Calculations on a surface Cu atom (bonded to 2 H and 8 Cu; 0.1 Å above the adsorbate-free surface's top heavy atom) beside the adsorbed product of the step H2 → H* + H* (H2 dissociates at a bond to H) on bare Cu(100) slab (adsorbate coverage of 0.99 per nm²) with r2SCAN ΔSCF on r2SCAN+rVV10 geometries (remark: the product may have lower forms) yield a Cu 2p3/2 binding energy (referenced to the Fermi level, calibrated to one measured line) of 932.79 eV, a ΔBE(Cu 2p3/2) vs. the substrate peak of -0.01 eV, a Cu 2p3/2 XPS shift due to initial-state effects, measured from the substrate's own peak of -0.21 eV and a Cu 2p3/2 final-state shift vs. the substrate line of 0.20 eV. Calculations on a surface Cu atom (bonded to O; 2.8 Å below the adsorbate-free surface's top heavy atom) beside reacted Si2Cl6 (split into Cl4Si2 (on Cu and O) and 2 × Cl (on Cu)) on bare, unpassivated (111) Cu$_2$O (adsorbate coverage of 0.81 per nm²) with r2SCAN ΔSCF on r2SCAN+rVV10 geometries (remark: its lab check passed, but had no case like this; another termination may be more stable; the surface is metastable, as it has a lower form; its calibration, in a metal, may not carry over; other products may be lower; less sure, as electrons probably drifted into a level that the hole pulls down; less sure for a transition metal in a compound) yield a Cu 2p3/2 BE (vs. E$_{vac}$ of the adsorbate-free surface, one-point calibration to experiment) of 937.30 eV.